First-principles data

LAK on r2SCAN geometries gives an O vacancy with one H 2.3 Å away (charge 0; as H on metal; the missing O was bonded to 3 Ga; the metals nearest to the vacant site are Ga at 1.6 Å, Ga at 1.7 Å, Ga at 1.9 Å, Zn at 3.2 Å and Ga at 3.3 Å) in amorphous Ga-Zn oxide (Ga:Zn = 5:1) (remark: not checked against measurements; a learned potential made the glass; this form is never the stable one in HSE06) a standard deviation of the full EPR spectrum due to In, Ga and H hyperfine splittings of 72.8 mT, an overall ESR hyperfine broadening from In, Ga and H nuclei (standard deviation σ, single dominant nucleus excluded) of 27.5 mT and a normalized participation ratio of the spin density (~170-atom cell) of 0.044. DD-RSH-CAM gives W on Ti's site in rhombohedral BaTiO3 [R3m] (remark: a further charge may be stable) a highest thermodynamically stable charge state of 2 e and a minimum stable charge q_min of 0.00 e.